HSE06 run on diamond cubic Si in Fd-3m, S on Si's site next to interstitial F, in its lowest form at each charge (remark: it may have changed its form; a charge isn't stable at this strain) finished: transition level above the valence band top at -2% biaxial strain in the (001) plane in the most favourable orientation (+1/0) = 0.925 eV, transition level above the valence band top at +2% biaxial strain in the (001) plane in the most favourable orientation (+1/0) = 0.871 eV, transition level above the valence band top at +1% strain under uniaxial stress along [110] in the most favourable orientation (+1/0) = 1.064 eV